Simulation summary

With transition-state theory on HSE06-D3(BJ)//r2SCAN+rVV10, we obtain for the reaction O-H* + Ru(dmpd)2 → O-Ru(dmpd)* + Hdmpd (Ru(dmpd)2 = bis(2,4-dimethylpentadienyl)ruthenium) on a-SiO2 with a surface OH coverage of 4.1 per nm² (A = 1.45 nm², P = 10 Pa) (remark: r2SCAN+rVV10 missed its lab check on sticking probabilities; a higher saddle may lie on the way; a lower path may exist; one patch of a glass that a learned potential made; the saddle may be that of another motion; the slab has a lower form) a log10 of the net rate per site in s⁻¹, ignoring competing reactions (150 °C) of -5.9, a log10 of the net rate per site in s⁻¹, ignoring competing reactions (250 °C) of -4.2, a log10 of the net rate per site in s⁻¹, ignoring competing reactions (350 °C) of -3.8 and a log10 of the net rate per site in s⁻¹, ignoring competing reactions (450 °C) of -3.4.
Calculations on the reaction [C4H9S]* + Hf(NMe2)4 → NMe2* + [C4H9S]Hf(NMe2)3 (Hf(NMe2)4 = tetrakis(dimethylamido)hafnium) at a full inhibitor layer of butanethiol (bound by BuSH → C4H9S* + ½ H2; 5.6 per nm²) on bare Cu(110) surface (A = 1.08 nm², P = 10 Pa) with transition-state theory on optB88-vdW//r2SCAN+rVV10 (remark: not checked against measurements; a structure isn't fully relaxed; a surface atom is drawn up, over an unknown barrier; an inhibitor lifts off the surface, over an unknown barrier; from a constrained structure, not a true saddle; includes a rearrangement of the surface; the final products' energy is unknown; the top may be a constrained point on the way into the layer; with estimated vibrations) yield a log10 of the net rate per site in s⁻¹, ignoring competing reactions (150 °C) of -25.2, a log10 of the net rate per site in s⁻¹, ignoring competing reactions (250 °C) of -21.4 and a log10 of the net rate per site in s⁻¹, ignoring competing reactions (350 °C) of -18.8.
With transition-state theory on optB88-vdW//r2SCAN+rVV10, we obtain for the reaction O-H* + Ru(tmm)(CO)3 → O-Ru(CO)3(tmm·H)* (Ru(tmm)(CO)3 = tricarbonyl(trimethylenemethane)ruthenium) at a full inhibitor layer of acetylacetone (enol) (bound by Hacac + OH* → C5H7O2* + H2O; 3.3 per nm²), less one molecule per cell, on a-HfO2 with a surface OH coverage of 6.7 per nm² (A = 1.19 nm², P = 10 Pa) (remark: not checked against measurements; a higher saddle may lie on the way; an unconfirmed saddle; one patch of a glass that a learned potential made; the product can fall back, so it assumes a further step that takes 1 s; with estimated vibrations) a log10 of the net rate per site in s⁻¹, ignoring competing reactions (150 °C) of -23.5, a log10 of the net rate per site in s⁻¹, ignoring competing reactions (250 °C) of -21.8 and a log10 of the net rate per site in s⁻¹, ignoring competing reactions (350 °C) of -20.6.
Calculations on the reaction PhCOOH → C7H5O2* + H* (by O-H scission, opening one of the surface's Si-N bonds; PhCOOH = benzoic acid) on a-Si3N4 surface bearing 4.3 NH2 groups and 4.3 NH groups per nm² (A = 1.16 nm², P = 10 Pa) with transition-state theory on rev-vdW-DF2//r2SCAN+rVV10 (remark: this method missed its lab check on sticking probabilities; its edge-sharing tetrahedra may be unusually reactive; one patch of a glass that a learned potential made; the product can fall back, so it assumes a further step that takes 1 s; the saddle covers only part of the step; the slab has a lower form; with estimated vibrations) yield a log10 of the net rate per site in s⁻¹, ignoring competing reactions (150 °C) of -0.3, a log10 of the net rate per site in s⁻¹, ignoring competing reactions (250 °C) of -3.0, a log10 of the net rate per site in s⁻¹, ignoring competing reactions (350 °C) of -4.8 and a log10 of the net rate per site in s⁻¹, ignoring competing reactions (450 °C) of -6.1.
Calculations on the reaction MoCl5 → MoCl4* + Cl* at a full inhibitor layer of tris(dimethylamino)(methyl)silane (bound by SiMe(NMe2)3 → SiC5H15N2* + C2H6N*; 1.3 per nm²), less one molecule per cell, on bare W(110) surface (A = 1.48 nm², P = 10 Pa) with transition-state theory on rev-vdW-DF2//r2SCAN+rVV10 (remark: not checked against measurements; other bonds change too; the product can fall back, so it assumes a further step that takes 1 s; with estimated vibrations) yield a log10 of the net rate per site in s⁻¹, ignoring competing reactions (250 °C) of 2.1, a log10 of the net rate per site in s⁻¹, ignoring competing reactions (400 °C) of 1.8 and a log10 of the net rate per site in s⁻¹, ignoring competing reactions (550 °C) of 1.7.
Calculations on the reaction MoF6 → MoF4* + F* + F* on bare Mo(110) (1.12 nm² cell, gas at 10 Pa) with transition-state theory on rev-vdW-DF2//r2SCAN+rVV10 (remark: this method missed its lab check on sticking probabilities; an upper limit; no saddle was found) yield a log10 of the net rate per site in s⁻¹, ignoring competing reactions (150 °C) of 4.2, a log10 of the net rate per site in s⁻¹, ignoring competing reactions (250 °C) of 4.2, a log10 of the net rate per site in s⁻¹, ignoring competing reactions (350 °C) of 4.2 and a log10 of the net rate per site in s⁻¹, ignoring competing reactions (450 °C) of 4.1.
With transition-state theory on HSE06-D3(BJ)//r2SCAN+rVV10, we obtain for the reaction pyridine → C5H4N* + H* (by C-H scission) on Cu2O(100) with 5.6×10¹⁴ cm⁻² bridging OH (copper native oxide model) (A = 1.43 nm², P = 10 Pa) (remark: r2SCAN+rVV10 missed its lab check on sticking probabilities; a by-product's leaving isn't counted; the product can fall back, so it assumes a further step that takes 1 s) a log10 of the net rate per site in s⁻¹, ignoring competing reactions (150 °C) of -9.8, a log10 of the net rate per site in s⁻¹, ignoring competing reactions (250 °C) of -9.1, a log10 of the net rate per site in s⁻¹, ignoring competing reactions (350 °C) of -9.5 and a log10 of the net rate per site in s⁻¹, ignoring competing reactions (450 °C) of -9.8.
Calculations on the reaction [C2H5S]* + HfCl4 → Cl* + [C2H5S]HfCl3 at a full inhibitor layer of diethyl disulfide (bound by Et2S2 → 2 C2H5S*; 2.5 per nm²) on bare Ru(0001) surface (A = 1.57 nm², P = 10 Pa) with transition-state theory on optB88-vdW//r2SCAN+rVV10 (remark: not checked against measurements; no saddle was found; the products lie above the transition state; with estimated vibrations) yield a log10 of the net rate per site in s⁻¹, ignoring competing reactions (150 °C) of -7.5, a log10 of the net rate per site in s⁻¹, ignoring competing reactions (250 °C) of -4.9 and a log10 of the net rate per site in s⁻¹, ignoring competing reactions (350 °C) of -3.2.
Calculations on the reaction O-[C4H12NSi]* + MoOF4 → O-MoOF3* + [C4H12NSi]F at a full inhibitor layer of bis(dimethylamino)dimethylsilane (bound by SiMe2(NMe2)2 + H* → SiC4H12N* + C2H7N; 1.8 per nm²), less one molecule per cell, on amorphous Al2O3 with 7.2 OH per nm² (1.11 nm² cell, gas at 10 Pa) with transition-state theory on rev-vdW-DF2//r2SCAN+rVV10 (remark: not checked against measurements; from a constrained structure, not a true saddle; one patch of a glass that a learned potential made; other bonds change too; the slab has a lower form; with estimated vibrations) yield a log10 of the net rate per site in s⁻¹, ignoring competing reactions (250 °C) of 4.2.
With transition-state theory on ωB97M-V//r2SCAN+rVV10, we obtain for the reaction N-H* + SiMe3(NMe2) → N-SiMe3* + HNMe2 (SiMe3(NMe2) = (dimethylamino)trimethylsilane) on Si(100)-2×1 fully covered by H–Si–Si–NH2 dimers with the same orientation along the row (A = 1.18 nm², P = 10 Pa) (remark: r2SCAN+rVV10 missed its lab check on sticking probabilities) a log10 of the net rate per site in s⁻¹, ignoring competing reactions (150 °C) of -12.1, a log10 of the net rate per site in s⁻¹, ignoring competing reactions (250 °C) of -10.3, a log10 of the net rate per site in s⁻¹, ignoring competing reactions (350 °C) of -9.0 and a log10 of the net rate per site in s⁻¹, ignoring competing reactions (450 °C) of -8.1.
Calculations on the reaction Ru(tmm)(CO)3 → C7H5O3Ru* + H* (by C-H scission; Ru(tmm)(CO)3 = tricarbonyl(trimethylenemethane)ruthenium) at a full inhibitor layer of 3-hexyne (bound by hexyne → C6H9* + ½ H2; 3.4 per nm²) on bare Co(0001) surface (A = 1.47 nm², P = 10 Pa) with transition-state theory on optB88-vdW//r2SCAN+rVV10 (remark: not checked against measurements; assumes that the H is carried off; from a constrained structure, not a true saddle; the top may be a constrained point on the way into the layer; with estimated vibrations) yield a log10 of the net rate per site in s⁻¹, ignoring competing reactions (150 °C) of -23.9, a log10 of the net rate per site in s⁻¹, ignoring competing reactions (250 °C) of -19.8 and a log10 of the net rate per site in s⁻¹, ignoring competing reactions (350 °C) of -17.0.
Calculations on the reaction RuO4 → RuO3* + O* at a full inhibitor layer of 1,3-dimethylimidazol-2-ylidene (bound by IMe → C5H7N2* + ½ H2; 3.4 per nm²), less one molecule per cell, on bare (100) face of TiN (A = 1.78 nm², P = 10 Pa) with transition-state theory on optB88-vdW//r2SCAN+rVV10 (remark: not checked against measurements; from a constrained structure, not a true saddle; its electronic state is in doubt; other bonds change too; with estimated vibrations) yield a log10 of the net rate per site in s⁻¹, ignoring competing reactions (150 °C) of 4.3, a log10 of the net rate per site in s⁻¹, ignoring competing reactions (250 °C) of 4.3 and a log10 of the net rate per site in s⁻¹, ignoring competing reactions (350 °C) of 4.2.
Calculations on the reaction HfCp2Me2 → HfC12H16* (in which its Hf-C bond parts; HfCp2Me2 = bis(cyclopentadienyl)dimethylhafnium) on amorphous MoO3 with 4.1 OH/nm² (model of the native oxide on Mo) (A = 1.46 nm², P = 10 Pa) with transition-state theory on rev-vdW-DF2//r2SCAN+rVV10 (remark: this method missed its lab check on sticking probabilities; a spin crossing wasn't calculated; an upper limit; no saddle was found; one patch of a glass that a learned potential made) yield a log10 of the net rate per site in s⁻¹, ignoring competing reactions (150 °C) of 4.1, a log10 of the net rate per site in s⁻¹, ignoring competing reactions (250 °C) of 4.1, a log10 of the net rate per site in s⁻¹, ignoring competing reactions (350 °C) of 4.1 and a log10 of the net rate per site in s⁻¹, ignoring competing reactions (450 °C) of 4.0.
Calculations on the reaction O-H* + HfCl4 → O-HfCl3* + HCl at a full inhibitor layer of butylphosphonic acid (bound by BuPO3H2 + OH* → PC4H10O3* + H2O; 4.5 per nm²), less one molecule per cell, on hydroxylated ZrO2(-111) in the monoclinic phase, with 4.5 bridging OH/nm² (A = 1.33 nm², P = 10 Pa) with transition-state theory on ωB97M-V//r2SCAN+rVV10 (remark: not checked against measurements; from a constrained structure, not a true saddle; other bonds change too; the reference layer relaxed to a lower form; the separated products may be too high; the true top may be higher; with estimated vibrations) yield a log10 of the net rate per site in s⁻¹, ignoring competing reactions (150 °C) of -0.2, a log10 of the net rate per site in s⁻¹, ignoring competing reactions (250 °C) of -0.3 and a log10 of the net rate per site in s⁻¹, ignoring competing reactions (350 °C) of -0.2.